{"compound": "monoclinic zirconium oxide", "system": "F-Nb pair (F_O–Nb_Zr), charge +1, spin 1/2, on the O site with 3 Zr at a mean 2.09 Å, about C1 symmetry, nucleus: Nb with 6 O at 1.99 to 2.22 Å and 1 F at 2.23 Å, part of the defect and with the most spin", "method": "HSE06", "remark": "transition-metal guests' couplings missed their lab check; the orbital term is left out, and may be large", "axial ⁹³Nb hyperfine coupling b (A∥ = a + 2b) [MHz]": -110}
{"compound": "magnesia", "space_group": "Fm-3m, no. 225", "system": "substitutional Nb impurity at the Mg site (Nb_Mg), charge +1, spin 1, about D4h symmetry, nucleus: Nb with 6 O at 2.11 to 2.18 Å, part of the defect and with the most spin", "method": "PBEsol on HSE06 geometries", "remark": "transition-metal guests' couplings missed their lab check; the orbital term is left out, and may be large", "axial ⁹³Nb hyperfine coupling b (A∥ = a + 2b) [MHz]": 47.4}
{"compound": "zinc-blende gallium(III) phosphide", "system": "substitutional Nb impurity at the Ga site (Nb_Ga), charge +1, spin 1/2, about D2d symmetry, nucleus: Nb with 4 P at 2.42 Å, part of the defect and with the most spin", "method": "HSE06", "remark": "transition-metal guests' couplings missed their lab check; the orbital term is left out, and may be large", "axial ⁹³Nb hyperfine coupling b (A∥ = a + 2b) [MHz]": -71.2}
{"compound": "baddeleyite-type hafnium dioxide", "system": "F-Nb pair (F_O–Nb_Hf), charge 0, spin 1, on the O site with 3 Hf at a mean 2.08 Å, about C1 symmetry, nucleus: Nb with 6 O at 2.09 to 2.27 Å and 1 F at 2.22 Å, part of the defect and with the most spin", "method": "HSE06", "remark": "transition-metal guests' couplings missed their lab check; the orbital term is left out, and may be large", "axial ⁹³Nb hyperfine coupling b (A∥ = a + 2b) [MHz]": -26.2}